r2SCAN gives aluminum at the [1-10] tilt Σ3 (111) symmetric coincidence-site-lattice grain boundary in BCC W (most stable solute configuration, Γ = 1/0.70 atoms/nm²) a shortest Al-W distance from the solute of 2.47 Å, a Bader charge of the Al solute of 1.53 e and a Voronoi volume of the Al solute of 15.7 Å³.